bare non-crystalline HfO2, Hf atom (in Cl3Hf; bonded to 3 Cl, and to 2 O of the surface) of reacted HfCl4 (split into Cl3Hf (on Hf and O) and Cl (on Hf)), at a coverage of 0.84/nm² by r2SCAN on r2SCAN+rVV10 geometries (remark: one small patch, and a learned potential made the glass; other products may be lower) -> Bader effective charge of hafnium in the ground state 2.45 e, Q_Bader of Hf (final state, incl. core-hole charge) 2.50 e, gain in QTAIM electron population of the adsorbate due to the core hole (exaggerates the charge transfer) 0.41